Computed values

Cd₂MgZnSTe₃ [Cm, No. 8] was studied in r²SCAN, where its electron effective mass equals 0.18 m_e. Within r²SCAN, Ag substituting for Pd (next to 6 Ca and 3 Sn) in CaPdSn [P31m] (1 in 9) is found to have a substitution energy of 1.03 eV. YBr3 [R-3] was studied in r2SCAN+D3(BJ)-ATM, where its hole mass (harmonic mean over directions) equals 1.203 m_e. Within HSE, the (11-20) surface of SnGeSiO6 [P312] (7.2 Å film) (remark: doubtful: the cells may differ in a second way, such as a distortion that only some of them made, so their differences needn't come from the stated change) is found to have an ionization potential of 8.81 eV. The (110) facet of V₂Ir₃Al [P4/mmm, No. 123] (thickness t = 5.9 Å) was studied in r²SCAN, where its work function equals 4.91 eV. Zr6CoSe2 [P31m] was studied in HSE, where its density of states within about 0.4 eV of the Fermi level equals 0.489 states/eV per atom. The (101̄1) facet of LaGa₂Si₂ [P3̄m1, No. 164] (thickness t = 13.0 Å) was studied in r2SCAN+SOC, where its work function equals 3.72 eV. A (001) film of ScAlN2 (about 8 Å thick ({100} on the underlying cubic axes)) was studied in GGA-PBEsol, where its electron affinity equals 2.44 eV. Within TM, a Mn_V center in Zr₂V₃Ir [R3̄m, No. 166] (1/12 substitution) (remark: doubtful: it includes the strain energy of another functional's geometry) is found to have a substitution energy of 0.04 eV. The (100) surface of RhCo2Ni [I4/mmm] (7.1 Å film) was studied in r²SCAN, where its computed band gap equals 0.00 eV. AuAsTe [P2₁/c, No. 14] was studied in r²SCAN, where its formation energy equals -0.01 eV/atom. A neutral V_Se center (next to 3 Cu and 1 In) in Cu₂InSe₂S [Cc, No. 9] (vs. pure elements, 36 atoms/cell) was studied in BEEF-vdW (remark: doubtful: it includes the strain energy of another functional's geometry), where its formation energy equals 1.83 eV. BaAu₂AgGa [I4̄m2, No. 119] was studied in GGA-PBEsol, where its density of states within about 0.4 eV of the Fermi level equals 0.411 states/eV per atom. Within RS-DDH, a Zn_Ga center (6-fold site) in Ca₂Ga₂O₅ [Ima2, No. 46] (1/8 substitution) is found to have a computed widest gap near the Fermi level of 3.118 eV, a computed gap between filled and empty levels of 1.227 eV, a net spin moment of the cell of 1 μB and a largest spin moment on one atom of 0.194 μB. A neutral Vac_C center (next to 4 Ti and 2 V) in TiVC [I4̄m2, No. 119] (calculated in a cell of 30 atoms) was studied in r²SCAN, where its mean outward shift of the defect site's first shell of neighbours equals 0.018 Å and its largest shift of a host atom equals 0.148 Å. A Ga_Ge center in IrGe₂ [Fm3̄m, No. 225] (1/16 substitution) was studied in r²SCAN, where its density of states within about 0.4 eV of the Fermi level equals 0.442 states/eV per atom. A neutral La_Mg center (next to 1 Au, 5 La, 4 Mg and 2 Pd) in Mg₄La₂PdAu [Amm2, No. 38] (vs. pure elements, 32 atoms/cell) was studied in SevenNet-l3i5 (machine-learned potential), where its formation energy equals 0.42 eV. A P_O center (next to 1 Ca, 1 O and 2 Zr) in CaZr₂TeO₈ [Cmmm, No. 65] (dopant: P, 6.25%) was studied in GGA-PBEsol, where its net spin moment of the cell equals 1 μB and its largest spin moment on one atom equals 0.533 μB. Within GGA-PBEsol, a Li_Mg center (12-fold site) in Mg₂ScCu [C2/m, No. 12] (1/16 substitution) is found to have a density of states within about 0.4 eV of the Fermi level of 0.687 states/eV per atom. Within DFT-LDA, an Ir_Rh center in cubic Laves phase YbRh₂ (1/16 substitution) (remark: 4f moments left out) is found to have a density of states within about 0.4 eV of the Fermi level of 1.069 states/eV per atom and a largest spin moment on one atom of 0.000 μB. CoGaGe [F-43m] was studied in PBEsol+DMFT, where its largest lasting moment of a d shell in the paramagnet equals 0.125 μB, its largest instantaneous moment of a d shell equals 1.339 μB and its mass enhancement of the quasiparticles equals 1.248. A film, in (100) orientation, of Rh₂AgSn₂ (slab thickness of about 11 Å, surface indexed in the ordered cell) was studied in HSE, where its computed band gap equals 0.00 eV. A neutral V_Pd center in Ta₂PdC [R3̄m, No. 166] (calculated in a cell of 28 atoms) was studied in r²SCAN, where its density of states within about 0.4 eV of the Fermi level equals 0.509 states/eV per atom. Sn₂O₃ (ditin trioxide) [R3̄, No. 148] was studied in DFT-LDA, where its hole mass (harmonic mean over directions) equals 0.717 m_e.